Calculated properties

Calculations on the reaction Mo(CH2CHCHCH2)3(g) + 3 CH3CH(CH3)OH(g) → Mo(s) + 3 CH3C(CH3)O(g) + 6 C2H4(g) with optB88-vdW//rev-vdW-DF2 (remark: this method missed its lab check, putting depositions too far uphill) yield an electronic reaction energy of 2.19 eV, a reaction free energy with each gas at 1 bar (200 °C) of -2.66 eV, a reaction free energy with each gas at 1 bar (300 °C) of -3.56 eV and a reaction free energy with each gas at 1 bar (400 °C) of -4.46 eV.